Formula; Space group; Case; Functional; Remark; Result
AgPt6Sc; P4/mmm, #123; +0.8% (001) biaxial strain; HSE06; -; computed bandgap energy 0.00 eV
GaV2Si; P6_3/mmc, #194; -; v2-sregTM; -; mean density of states in a window of roughly ±0.2 eV centred on EF 0.885 states/eV per atom
ZrIr2Au; P4/mmm; -; PBEsol; without LO-TO splitting; highest optical phonon frequency at Γ 199 cm-1
Mg5La2Si3; P4mm, #99; -; PET-MAD-S 1.6 (machine-learned potential); without LO-TO splitting; highest optical phonon frequency at Γ 379 cm-1
W5V7; Cmmm, #65; -; PET-OMat-S (machine-learned potential); -; ΔEf -0.05 eV/atom
Hf2Rh4NiPd; Cmmm; -; PBEsol; -; mean atomic volume 14.5 Å³ per atom
RuAlTi2N4; P-6m2, #187; -; PET-OMat-S (machine-learned potential); -; ΔEf -0.74 eV/atom
PbCsBr3; P4/mbm, #127; under uniaxial strain of -1% in the [001] direction; r²SCAN+D3(BJ); -; computed bandgap energy 2.23 eV
Mg2Pb2SSe3; P3m1, #156; -; SCAN0; -; computed minimum direct band gap 3.019 eV
MoHf7; I4/mmm, #139; -; PET-OMat-S (machine-learned potential); -; mean atomic volume 21.3 Å³ per atom
InRuZrSc; P4mm, #99; -; AM05; -; ΔEf -0.52 eV/atom
OsCsF6; R-3m, #166; -; TPSS; -; maximum atom-resolved spin moment 1.408 Bohr magnetons